Simulation summary

| formula | case | functional | remark | result |
|---|---|---|---|---|
| a-SiO2 with a surface OH coverage of 4.1 per nm² | full inhibitor layer of tris(dimethylamino)(methyl)silane (bound by SiMe(NMe2)3 + H* → SiC5H15N2* + C2H7N), 1.45 nm² cell, 1.4 molecules per nm² | HSE06-D3(BJ)//r²SCAN+rVV10 | r2SCAN+rVV10 missed its lab check on layers' densities and losses; one patch of a glass that a learned potential made; the slab has a lower form | mean ΔEr per molecule -1.39 eV; reaction energy of putting back the most weakly held molecule -1.34 eV |
| adsorbate-free W(110) | reacted CO2 (split into CO (on W) and O (on W)), coverage 0.88 per nm² | r²SCAN on r²SCAN+rVV10 geometries | other products may be lower | work function with the adsorbate present 5.09 eV |
| surface reaction CHCCHCCHCHO(ads) + O(ads) → CHCCHCCHCO(ads) + OH(ads) on Ru(0001) | - | harmonic transition-state theory on rev-vdW-DF2 | this method missed its lab check on barriers | log10 of the site-normalized forward rate constant in s⁻¹ at unit coverages, 200 °C -2.0; log10 of the site-normalized forward rate constant in s⁻¹ at unit coverages, 300 °C 0.7; log10 of the site-normalized forward rate constant in s⁻¹ at unit coverages, 400 °C 2.7; log10 kb (s⁻¹ per site, unit coverages) at 300 °C 2.8 |
| substitutional B on Si sites at the (113) twin boundary in C54 TiSi2 | 2.79 solute atoms per nm², with a the shortest axis and c the longest | r²SCAN + Landauer transport | this method missed its lab check on pure metals' clean boundaries; may not be converged | increase in resistance-area product over the clean boundary 0.090 fΩ m²; resistance-area product 1.76 fΩ m²; mean reflection coefficient for electrons 51.3 %; Landauer conductance per unit cross-sectional area 0.2922 ×10¹⁵ S/m² |
| polar orthorhombic (Pca21) ZrO2 with Al on 6.25% of the cation sites, Sc on 6.25% of the cation sites and compensating vacancies on 3.12% of the O sites | stress-free, one quasi-random Zr28Al2Sc2O62 cell, single domain, axis 1 the long one and 3 along the polarization as counted from fluorite | r²SCAN+rVV10 | not checked against measurements; a more distorted form of the stress-free polar phase is lower | piezoelectric coefficient d33 -5.4 pm/V; piezoelectric coefficient d31 2.9 pm/V; piezoelectric coefficient d32 -3.4 pm/V; piezoelectric coefficient d15 1.1 pm/V; piezoelectric coefficient d24 13.5 pm/V; d33,f piezo coefficient of a clamped thin film (c-axis direction) -5.69 pm/V |
| perovskite BaTiO3:Hf (4 Hf_Ti per 8 f.u.) | one quasi-random cell, stress-free, space group Cc, pseudocubic axes a ≤ b ≤ c, single domain at 0 K and fixed strain | GGA-PBEsol | the same calculation in r2SCAN+rVV10 missed its lab check; the cell is polar, so this may be a frozen ferroelectric's response | differential permittivity along c averaged over fields from −1 to +1 MV/cm 60.5; dielectric polarization induced by a c-axis bias of 1 MV/cm of the stiffer polarity 4.88 μC/cm²; stored energy density at 1 MV/cm along c (stiffer field polarity) 2.32 J/cm³; induced dipole moment per unit volume at 1 MV/cm along +c or −c, whichever is dielectrically softer 5.66 μC/cm²; Wst at 1 MV/cm (field along the softer of ±c) 2.81 J/cm³ |
| amorphous phase of In-Ga-Zn-O with 2:1:1 cation stoichiometry | O atom (bonded to 2 Ga and 1 Zn; 3.02 Å from the defect) at an O vacancy holding one H (charge -1; as H on metal; the missing O was bonded to 2 In and 2 Zn; nearest metals Zn at 1.5 Å, Zn at 2.1 Å, In at 2.5 Å, In at 2.5 Å and In at 2.9 Å) | LAK on r²SCAN geometries | such values missed their lab check; a learned potential made the glass; it may ionize in a larger cell; metals trap two of the electrons, and in HSE06 such forms are almost never as stable as charge +1; includes a lasting rearrangement of the glass | electric quadrupole coupling constant C_Q of the O-17 nucleus 2.55 MHz |
| chlorine on the Ru sublattice at the Σ3 (112)[1-10] symmetric tilt grain boundary in RuAl with the CsCl structure | 2.29 solute atoms per nm² | PBEsol + Landauer transport | the same calculation in r2SCAN missed its lab check on pure metals' clean boundaries; may not be converged | increase in resistance-area product over the clean boundary 0.692 fΩ m²; resistance-area product 1.31 fΩ m²; mean reflection coefficient for electrons 64.2 %; Landauer conductance per unit cross-sectional area 0.4889 ×10¹⁵ S/m² |
| gas-phase abstraction Mo((CH3)3CN)2(N(CH3)2)2 + H → Mo(CH3C(CH2)(CH3)N)((CH3)3CN)(N(CH3)2)2 + H2 | - | transition-state theory with Eckart tunneling on PW6B95-D3(BJ)//ωB97X-D3(BJ) | not checked against measurements | log10 of the bimolecular rate constant in cm³/(molecule·s) at 100 °C (high-pressure limit) -14.8; log10 of the bimolecular rate constant in cm³/(molecule·s) at 200 °C (high-pressure limit) -13.9; log10 of the bimolecular rate constant in cm³/(molecule·s) at 300 °C (high-pressure limit) -13.3; log10 of the bimolecular rate constant in cm³/(molecule·s) at 400 °C (high-pressure limit) -12.8 |
| the aqueous equilibrium [Al(H2O)6]³⁺ + C4H2O4²⁻ ⇌ [Al(C4H2O4)(H2O)4]⁺ + 2 H2O | ligand, in any protonation state: maleate | PBE0-D3(BJ)/SMD//B3LYP-D4 with 12 explicit outer waters | the same calculation in ωB97M-V/SMD missed its lab check; the method's mean absolute error on like measurements is 2.2 log units | log K for binding at 25 °C 7.3 |
| perovskite CaTiO3:Sn (3 Sn_Ti per 8 f.u.) | one quasi-random cell, stress-free, space group P1, pseudocubic axes a ≤ b ≤ c, single domain at 0 K and fixed strain | LDA | the same calculation in r2SCAN+rVV10 missed its lab check; seems to include a switch that may be irreversible; the cell is polar, so this may be a frozen ferroelectric's response; r2SCAN+rVV10 overestimates undoped CaTiO3's permittivity | ΔD/(ε0 ΔE) along b between E = ±1 MV/cm 106; polarization change ΔP along b under a field of 1 MV/cm applied in the stiffer sense 6.50 μC/cm²; ESD at 1 MV/cm along b (stiffer bias polarity) 2.78 J/cm³; induced polarization ΔP at E = 1 MV/cm in the more polarizable sense of b 12.02 μC/cm²; stored energy density U under an electric field of 1 MV/cm in the more polarizable sense along b 3.56 J/cm³ |
| amorphous phase of In-Ga-Zn-O with 1:2:1 cation stoichiometry | O atom (bonded to 1 In and 2 Ga; 3.68 Å from the defect) at interstitial H (charge +1; as a hydroxyl; nearest metals Ga at 2.3 Å, Zn at 2.4 Å, Ga at 2.5 Å, Zn at 2.7 Å and Ga at 2.9 Å) | HSE06 on r²SCAN geometries | such values missed their lab check; a learned potential made the glass | electric quadrupole coupling constant C_Q of the O-17 nucleus 5.81 MHz |
| Al(Me-amd)(CH3CH(CH2)CH3)2 on the mixed Al/Ni termination of NiAl(110) | Me-amd: N,N'-dimethylacetamidinate | rev-vdW-DF2 | - | adsorption zero-point energy difference, adsorbed minus free state 0.04 eV; sum of net atomic Bader charges over the adsorbate -0.47 e; adsorption-induced work function shift Δφ for a surface area of 1.64 nm² per adsorbate -0.81 eV; top harmonic vibrational frequency of the adsorbed species 3093 cm⁻¹ |
| amorphous InGaZnO4 with a low mass density of 5.24 g cm⁻³ | O atom (bonded to 2 In, 1 Ga and 1 Zn; 2.70 Å from the defect) at an O vacancy holding two H (charge 0; as two H on metals; the missing O was bonded to 2 In and 1 Ga; nearest metals Ga at 1.8 Å, In at 2.3 Å, In at 2.4 Å, Ga at 3.2 Å and Ga at 3.4 Å) | r²SCAN | not checked against measurements; a learned potential made the glass; with the core hole its sign may differ | O 1s binding energy shift without final-state effects, relative to the O average in the defect-free film 0.15 eV; initial-state oxygen 1s core-electron binding energy minus that of the same atom without the defect -0.33 eV |
| adsorbed H adatom on a free-standing single puckered layer of SnSe | - | HSE06 | such values missed their lab check | trap level Et − Ev (+/-) 0.85 eV; trap depth Ec − Et (+/-) 0.75 eV; (+1/-1) transition level referenced to vacuum -3.93 eV |
| a Si dangling bond (backed by two Si and one O) near the interface of Al2O3 on Si(001) | 0.6 Å into the Si from interface 1, the upper (001) face of Si against Al2O3, total charge 0, reaction: Si• + HF → Si-F + H | r²SCAN+rVV10 + transition-state theory with a kT/h prefactor | one path at one site in one model; a route with other bond changes is lower; the released atom ends up bonded, not free; not checked against measurements | log₁₀ of the forward reaction rate (s⁻¹) including zero-point energy at 125 °C -3.9; log₁₀ of the forward reaction rate (s⁻¹) including zero-point energy at 400 °C 3.2; log10(k_rev/s⁻¹) with zero-point energy correction at 125 °C -8.0; log10(k_rev/s⁻¹) with zero-point energy correction at 400 °C 0.8 |